Simulation summary

RPBE//r2SCAN+rVV10 run on SnF₄(001), reaction Sn(THF)2* + 4 F* → Sn vacancy + SnF4(THF)2(g) at a top Sn atom (originally bonded to 6 F), 1.65 nm² surface cell (remark: not checked against measurements; a state may be metastable) finished: desorption energy (E_des) of the etch product = 0.37 eV
PBEsol with a finer k-mesh on r2SCAN+rVV10 geometries run on short-circuited Mo(110)/wurtzite Al₀.₆₇Sc₀.₃₃N(0001)/Mo(110) capacitor, 8 cation planes thick, ordered alloy with zigzag chains of the rarer cation, bcc Mo strained to fit the film, abrupt single-domain model, with Nb in place of the metal of the electrode's first plane at its top interface (remark: not checked against measurements) finished: energy difference between the two polarisation directions (upward minus downward) = 0.41 J/m²
rev-vdW-DF2 run on the reaction HfCp2Cl2* → Hf(cyclo[CCHCHCHCH])CpCl2* + H* on Si-terminated HfSi(210) (axes b < c < a) (remark: this method puts whole depositions too far uphill; an adsorbate's ring lies on the surface, and has nearly left its metal) finished: reaction energy at infinite separation of the adsorbed species = -0.05 eV
r2SCAN+rVV10 run on bare tetragonal W2N(001), of the β-Mo2N type, etch step *NH + HCl(g) → Cl (on 2 W) + *NH-H (HCl splitting its H-Cl bond; once the site has reacted with 1 HCl), 1.46 nm² surface cell (remark: the reference surface relaxed to a lower form; the saddle covers only a later part of the step; the surface is metastable, as it has a lower form) finished: zero-point energy correction to the transition-state energy, relative to the separated reactants = 0.05 eV
r2SCAN+rVV10 run on amorphous SiOCN containing 11 atomic percent hydrogen (modeled as Si₄₀O₄₀N₁₈C₁₀H₁₄), reaction Si-O + HBr → Si-Br + H-O of one molecule with one Si-O bond, in the cleavage product of an individual 1.63 Å Si–O bond chosen for a low-lying transition state, target Si bearing 4 O, departing O shared by 2 Si, bridging angle 144° (remark: the glass is a bond-switching model) finished: internuclear distance r between the attacked silicon and the leaving oxygen = 2.92 Å, distance of the molecule's bromine atom from the attacked silicon atom = 2.24 Å, internuclear distance r from the transferred H to the Br of the attacking molecule = 2.85 Å, O···H distance (leaving atom to transferred atom) = 0.97 Å
LAK on r2SCAN geometries run on In-Ga-Zn oxide (amorphous, 10:1:1 metal atomic ratio), In atom (bonded to 5 O at 2.02 to 2.18 Å), defect-free quenched configuration #5 (remark: such values missed their lab check, which had only other elements; a learned potential made the glass) finished: quadrupole coupling constant C_Q of ¹¹⁵In = -154 MHz
DD-PBE0 run on interstitial H in amorphous In-Ga-Sn oxide (In:Ga:Sn = 1:1:1) (remark: a learned potential made the glass; not checked against measurements; in r2SCAN it would probably ionise first at some sites) finished: σ of the lowest single-hop E_m over sites (H transfer from metal to metal, charge -1) = 0.27 eV
HSE06 on r2SCAN geometries run on a-In-Zn-O (cation ratio In:Zn = 1:2), O atom (of those within 4 Å) whose 1s level changes most at an O vacancy holding one H (charge +1) (remark: such values missed their lab check; a learned potential made the glass; some sites include a lasting rearrangement of the glass) finished: mean absolute ¹⁷O NQCC (C_Q) for the 5 sites with a first coordination shell of 1 In and 3 Zn = 2.64 MHz